DFT results

Crystal  Space group  Method  Remark  ΔE$_f$ [eV atom⁻¹]
MgSiSbAs  I2$_1$2$_1$2$_1$  DFT-r2SCAN  -  -0.2
ScAlGe  C2/m  DFT-PBEsol  -  -0.6
Cu$_2$HgGeSSe$_3$  Cm  DFT (LDA)  doubtful: it includes the strain energy of another functional's geometry  -0.3
CuAg$_3$Bi$_2$O$_8$  P$\bar{1}$  SevenNet-0 (machine-learned potential)  -  -0.6
YRuIrSi$_2$  I$\bar{4}$m2  MACE-MPA-0 (machine-learned potential)  -  -1.0
Mn$_2$NiAl$_3$  P4/mmm  DFT-HSE06  doubtful: it includes the strain energy of another functional's geometry  -0.3
Ti$_8$PbSi$_3$N$_4$  R$\bar{3}$m  DFT-r2SCAN  -  -1.1
Ti$_2$Mo$_2$AlC$_3$  P3m1  SevenNet-0 (machine-learned potential)  -  -0.6